Crystal & Case & Method & Remark & Mean energy E_d − E_v of the Zr-derived d level within the conduction band [eV] & Energy above the valence band edge of the bottom of the conduction-band Zr d level [eV] & Upper edge of the Zr d level in the conduction band relative to the VBM [eV] & Proportion of states occupied in the conduction-band Zr d level [%] & Degree of localisation on Zr of the Zr d level in the conduction band [%] \\
\hline
Zr_Ga-doped α-Ga2O3 (R-3c) at 3.12% Ga-site occupancy (1.3×10^21 cm^-3) & periodically doped with neutral impurities, r2SCAN cell parameters from before doping, excluding SOC & r2SCAN & not checked against measurements & 5.53 & 5.41 & 5.70 & 0.0 & 68 \\